First-principles data

When NaInPH (P63mc) is calculated with PBEsol, the formation energy is -0.23 eV per atom.
When Fe3Pd4Si (I4/mmm, No. 139) is calculated with OFR2 (remark: not the ground state; doubtful: it includes the strain energy of another functional's geometry), the formation energy is -0.10 eV per atom.
We ran PBEsol on SnCd5Se3TeS2 (Cm, No. 8) and found that its formation energy is -0.45 eV per atom.
We ran PET-OMAD-S (machine-learned potential) on NbPtPb (P-62m) and found that its formation energy is 0.08 eV per atom.
When Y2Se3 (R-3, No. 148) is calculated with WC (remark: doubtful: it includes the strain energy of another functional's geometry), the formation energy is -1.88 eV per atom.
We ran WC on Ti4Ga2GeC (P-3m1) (remark: doubtful: it includes the strain energy of another functional's geometry) and found that its formation energy is -0.58 eV per atom.
We ran RPA@r2SCAN on CuTePSe (R3m) and found that its formation energy is 0.08 eV per atom.
When SnPb7Se4Te4 (Pm) is calculated with r2SCAN+rVV10, the formation energy is -0.55 eV per atom.
We ran PET-OMat-S (machine-learned potential) on InPd4BiSb2 (Cm) (Cm order) and found that its formation energy is -0.40 eV per atom.
When AlTa2W5 (Pm, No. 6) is calculated with PBEsol, the formation energy is 0.00 eV per atom.
When Fe2PtPdNi4 (Pmm2, No. 25) is calculated with PBEsol, the formation energy is -0.09 eV per atom.
When SrCoSn2Ge (I4mm, No. 107) is calculated with r2SCAN+rVV10, the formation energy is -0.36 eV per atom.
We ran SCAN on Pd2AuIn (P4_2/mmc, No. 131) (remark: doubtful: it includes the strain energy of another functional's geometry) and found that its formation energy is -0.41 eV per atom.
We ran r2SCAN on Li2CuBiS4 (Pc, No. 7) and found that its formation energy is -0.68 eV per atom.
We ran PET-OMat-S (machine-learned potential) on CoPtRu2Si5 (P3m1, No. 156) and found that its formation energy is -0.32 eV per atom.
When AgIn4 (I4_1/a, No. 88) is calculated with WC (remark: doubtful: it includes the strain energy of another functional's geometry), the formation energy is 0.01 eV per atom.